Simulation summary

compound, space group, case, method, remark, result
B2 VRu, Pm-3m, "arsenic substituting for vanadium, 1 out of 16", r2SCAN, -, substitution energy E_sub -0.95 eV
NbW2Mo8, C2/m, "neutral carbon interstitial, 33 atoms per supercell, pure elements as reference", SOGGA, doubtful: it includes the strain energy of another functional's geometry, ΔEf 0.91 eV